DFT results

Calculations on the reaction O-H* + HfCl4 → O-HfCl3* + HCl at a full inhibitor layer of 3-hexyne (bound by hexyne + H* → C6H11*; 2.8 per nm²) on Cu2O(100) model of the Cu native oxide, with 5.6 bridging OH sites per nm² (1.43 nm² cell, gas at 10 Pa) with transition-state theory on HSE06-D3(BJ)//r2SCAN+rVV10 (remark: not checked against measurements; a higher saddle may lie on the way; an unconfirmed saddle; the rate leaves out the wait in a deeper state, so may be far too fast; with estimated vibrations) yield a log10 of the net rate per site in s⁻¹, ignoring competing reactions (150 °C) of 2.1, a log10 of the net rate per site in s⁻¹, ignoring competing reactions (250 °C) of 3.5 and a log10 of the net rate per site in s⁻¹, ignoring competing reactions (350 °C) of 3.0. Calculations on the reaction Ru(dmpd)* + H2 → RuH* + Hdmpd on methylated amorphous SiO2 (a model of SiOCH), with 2.8 Si-CH3 and 1.4 OH per nm², carrying the product of O-H* + Ru(dmpd)2 → O-Ru(dmpd)* + Hdmpd (1.45 nm² cell, gas at 10 Pa) with transition-state theory on rev-vdW-DF2//r2SCAN+rVV10 (remark: not checked against measurements; a spin crossing wasn't calculated; one patch of a glass that a learned potential made; the precursor's own reaction is doubtful; the product can fall back, so it assumes a further step that takes 1 s; the slab may have a lower form) yield a log10 of the net rate per site in s⁻¹, ignoring competing reactions (150 °C) of -8.9, a log10 of the net rate per site in s⁻¹, ignoring competing reactions (250 °C) of -9.3, a log10 of the net rate per site in s⁻¹, ignoring competing reactions (350 °C) of -9.6 and a log10 of the net rate per site in s⁻¹, ignoring competing reactions (450 °C) of -9.8. With transition-state theory on optB88-vdW//r2SCAN+rVV10, we obtain for the reaction Mo(cht)(CO)3 → Mo(cht)(CO)2* + CO* (Mo(cht)(CO)3 = tricarbonyl(cycloheptatriene)molybdenum) at a full inhibitor layer of aniline (bound by aniline → C6H6N* + ½ H2; 2.6 per nm²) on bare Mo(110) (1.54 nm² cell, gas at 10 Pa) (remark: not checked against measurements; from a constrained structure, not a true saddle; its electronic state is in doubt; the top is only an upper limit; the top may be a constrained point on the way into the layer; with estimated vibrations) a log10 of the net rate per site in s⁻¹, ignoring competing reactions (150 °C) of -27.2, a log10 of the net rate per site in s⁻¹, ignoring competing reactions (250 °C) of -22.9 and a log10 of the net rate per site in s⁻¹, ignoring competing reactions (350 °C) of -19.9. Calculations on the reaction O-[C3H9Si]* + MoCl5 → O-MoCl4* + [C3H9Si]Cl at a full inhibitor layer of (dimethylamino)trimethylsilane (bound by SiMe3(NMe2) + H* → SiC3H9* + C2H7N; 3.4 per nm²), less one molecule per cell, on Si(100)-(2×1) with one Si–OH and one Si–H per dimer and all Si–OH sites along the same edge of the row (1.18 nm² cell, gas at 10 Pa) with transition-state theory on HSE06-D3(BJ)//r2SCAN+rVV10 (remark: not checked against measurements; an electron may have moved between the precursor and the surface; an unconfirmed saddle; its electronic state is in doubt; with estimated vibrations) yield a log10 of the net rate per site in s⁻¹, ignoring competing reactions (250 °C) of -11.8, a log10 of the net rate per site in s⁻¹, ignoring competing reactions (400 °C) of -9.5 and a log10 of the net rate per site in s⁻¹, ignoring competing reactions (550 °C) of -8.0. Calculations on the reaction SiMe2(NMe2)2 → SiMe2(NMe2)* + NMe2* (SiMe2(NMe2)2 = bis(dimethylamino)dimethylsilane) on OH-terminated wz-CoO(0001), 5.7 bridge-bonded OH per nm², a model for cobalt's native oxide (1.40 nm² cell, gas at 10 Pa) with transition-state theory on r2SCAN+rVV10 (remark: this method missed its lab check on sticking probabilities; includes a rearrangement of the surface; the product can fall back, so it assumes a further step that takes 1 s) yield a log10 of the net rate per site in s⁻¹, ignoring competing reactions (150 °C) of -0.6, a log10 of the net rate per site in s⁻¹, ignoring competing reactions (250 °C) of -1.8, a log10 of the net rate per site in s⁻¹, ignoring competing reactions (350 °C) of -3.8 and a log10 of the net rate per site in s⁻¹, ignoring competing reactions (450 °C) of -5.2. With transition-state theory on HSE06-D3(BJ)//r2SCAN+rVV10, we obtain for the reaction O-H* + Si2H6 → O-SiH3* + SiH4 on a-HfO2 slab with 6.7 surface OH per nm² (1.19 nm² cell, gas at 10 Pa) (remark: r2SCAN+rVV10 missed its lab check on sticking probabilities; one patch of a glass that a learned potential made; with estimated vibrations) a log10 of the net rate per site in s⁻¹, ignoring competing reactions (150 °C) of -2.6, a log10 of the net rate per site in s⁻¹, ignoring competing reactions (250 °C) of -2.1, a log10 of the net rate per site in s⁻¹, ignoring competing reactions (350 °C) of -1.8 and a log10 of the net rate per site in s⁻¹, ignoring competing reactions (450 °C) of -1.6. With transition-state theory on rev-vdW-DF2//r2SCAN+rVV10, we obtain for the reaction Mo(CO)6 → Mo(CO)5* + CO* at a full inhibitor layer of 1-hexyne (bound by BuCCH → C6H9* + ½ H2; 5.6 per nm²) on bare TiN(100) (1.78 nm² cell, gas at 10 Pa) (remark: not checked against measurements; from a constrained structure, not a true saddle; its electronic state is in doubt; the final products' energy is unknown; the inhibitors move aside, over an unknown barrier; with estimated vibrations) a log10 of the net rate per site in s⁻¹, ignoring competing reactions (150 °C) of -49.8, a log10 of the net rate per site in s⁻¹, ignoring competing reactions (250 °C) of -40.6 and a log10 of the net rate per site in s⁻¹, ignoring competing reactions (350 °C) of -34.4. Calculations on the reaction Ru(dmpd)* + H2 → RuH(dmpd)* + H* (with that H on an atom that held the fragment) on hydroxylated monoclinic ZrO2(-111), with 4.5 bridging OH per nm², carrying the product of O-H* + Ru(dmpd)2 → O-Ru(dmpd)* + Hdmpd (1.33 nm² cell, gas at 10 Pa) with transition-state theory on r2SCAN+rVV10 (remark: not checked against measurements; includes a rearrangement of the surface; the precursor's own reaction is doubtful; the product can fall back, so it assumes a further step that takes 1 s) yield a log10 of the net rate per site in s⁻¹, ignoring competing reactions (150 °C) of -6.9, a log10 of the net rate per site in s⁻¹, ignoring competing reactions (250 °C) of -7.6, a log10 of the net rate per site in s⁻¹, ignoring competing reactions (350 °C) of -8.0 and a log10 of the net rate per site in s⁻¹, ignoring competing reactions (450 °C) of -8.4. With transition-state theory on rev-vdW-DF2//r2SCAN+rVV10, we obtain for the reaction HfCp(NMe2)3 → C11H22HfN3* + H* (by C-H scission; HfCp(NMe2)3 = (cyclopentadienyl)tris(dimethylamido)hafnium) at a full inhibitor layer of thiophene (bound by thiophene → C4H3S* + ½ H2; 4.7 per nm²) on bare Cu(111) slab (1.48 nm² cell, gas at 10 Pa) (remark: not checked against measurements; a product has no bond to the surface, and might desorb; assumes that the H is carried off; with estimated vibrations) a log10 of the net rate per site in s⁻¹, ignoring competing reactions (150 °C) of -19.7, a log10 of the net rate per site in s⁻¹, ignoring competing reactions (250 °C) of -16.4 and a log10 of the net rate per site in s⁻¹, ignoring competing reactions (350 °C) of -14.2. Calculations on the reaction Ge-H* + SnCl4 → Ge-SnCl3* + HCl on H-terminated Ge(100)-(2×1), one H per surface dimer atom (1.28 nm² cell, gas at 10 Pa) with transition-state theory on optB88-vdW//r2SCAN+rVV10 (remark: r2SCAN+rVV10 missed its lab check on sticking probabilities; an approximate top, which may be no true saddle) yield a log10 of the net rate per site in s⁻¹, ignoring competing reactions (150 °C) of -4.7, a log10 of the net rate per site in s⁻¹, ignoring competing reactions (250 °C) of -3.6, a log10 of the net rate per site in s⁻¹, ignoring competing reactions (350 °C) of -2.9 and a log10 of the net rate per site in s⁻¹, ignoring competing reactions (450 °C) of -2.3. With transition-state theory on r2SCAN+rVV10, we obtain for the reaction Cu(hfac)2 → Cu(hfac)* + hfac* (Cu(hfac)2 = bis(hexafluoroacetylacetonato)copper) at a full inhibitor layer of aniline (bound by aniline → C6H6N* + ½ H2; 1.9 per nm²) on bare Ru(0001) (1.57 nm² cell, gas at 10 Pa) (remark: not checked against measurements; from a constrained structure, not a true saddle; with estimated vibrations) a log10 of the net rate per site in s⁻¹, ignoring competing reactions (150 °C) of 4.1, a log10 of the net rate per site in s⁻¹, ignoring competing reactions (250 °C) of 4.0 and a log10 of the net rate per site in s⁻¹, ignoring competing reactions (350 °C) of 4.0. Calculations on the reaction O-[C3H9Si]* + MoCl5 → O-MoCl4* + [C3H9Si]Cl at a full inhibitor layer of (dimethylamino)trimethylsilane (bound by SiMe3(NMe2) + H* → SiC3H9* + C2H7N; 2.7 per nm²) on amorphous MoO3 slab with a surface OH density of 4.1 per nm², modeling the native oxide on molybdenum (1.46 nm² cell, gas at 10 Pa) with transition-state theory on optB88-vdW//r2SCAN+rVV10 (remark: not checked against measurements; an unconfirmed saddle; one patch of a glass that a learned potential made; with estimated vibrations) yield a log10 of the net rate per site in s⁻¹, ignoring competing reactions (250 °C) of -19.8, a log10 of the net rate per site in s⁻¹, ignoring competing reactions (400 °C) of -15.5 and a log10 of the net rate per site in s⁻¹, ignoring competing reactions (550 °C) of -12.7.